First-principles data

DFT-HSE06 predicts that an O vacancy near the interface of HfO2 on GaAs(110) (0.8 Å into the amorphous HfO2 from interface 1, the upper (110) face of GaAs against HfO2, at a site bonded to 1 Ga + 2 Hf) (remark: one site in one model; one charge is only metastable; this method missed its lab check; includes rebonding) has a vertical charge transition level above the GaAs VBM (charge +1 → 0) of 0.35 eV, a relaxation energy after the vertical transition from charge +1 to 0 of 0.63 eV and a ΔQ (+1/0) of 4.8 amu^½ Å.